With the RPA on two polymorphs, we obtain for Mg3MoN4 in Pmn2_1 a RPA correction to the energy relative to the starting structure of 0.0 meV atom⁻¹ and an energy above the starting polymorph (RPA) of 0.0 meV atom⁻¹.
Calculations on CaF2 in Fm-3m with the RPA on two polymorphs yield a RPA correction to the energy relative to the starting structure of 0.0 meV atom⁻¹ and an energy above the starting polymorph (RPA) of 0.0 meV atom⁻¹.
Calculations on K3DyF6 in P21/c with the RPA on two polymorphs yield a RPA correction to the energy relative to the starting structure of 0.0 meV atom⁻¹ and an energy above the starting polymorph (RPA) of 0.0 meV atom⁻¹.
Calculations on thulium(III) sulfide in Pnma with the RPA on two polymorphs yield a RPA correction to the energy relative to the starting structure of 0.0 meV atom⁻¹ and an energy above the starting polymorph (RPA) of 0.0 meV atom⁻¹.
With the RPA on two polymorphs, we obtain for alpha-bismuth oxide in P2_1/c a RPA correction to the energy relative to the starting structure of 0.0 meV atom⁻¹, an energy above the starting polymorph (RPA) of 0.0 meV atom⁻¹ and a reduction in the energy above the starting structure due to the RPA correction of 0.0 meV atom⁻¹.